Simulation summary

| Compound | Space group | Case | Theory | Remark | Result |
|---|---|---|---|---|---|
| Al(hfac)* → Al* + hfac* over Rh(100), hfac being hexafluoroacetylacetonate | - | hfac: hexafluoroacetylacetonate | optB88-vdW//rev-vdW-DF2 | the same calculation in rev-vdW-DF2 missed its lab check; a lower path, on which other bonds change too, may exist | barrier height from the adsorbed reactant to the transition state 1.23 eV |
| HfO2 | Pca21 | F on O's site next to interstitial H, charge -1, spin 1/2, on the O site with 3 Hf at a mean 2.10 Å, about C1 symmetry, nucleus: O with 4 Hf at 2.10 to 2.24 Å, 3.93 Å from the atom with the most spin | DD-PBE0 on HSE06 geometries | this charge is never the stable one; the electron may be partly the host's own | ¹⁷O isotropic hyperfine coupling constant -12.3 MHz; ¹⁷O dipolar hyperfine coupling T (A∥ = a_iso + 2T) -3.69 MHz; ¹⁷O quadrupolar coupling constant CQ -1.43 MHz; spin-up minus spin-down electron count in the atom's Voronoi cell 0.061 electrons |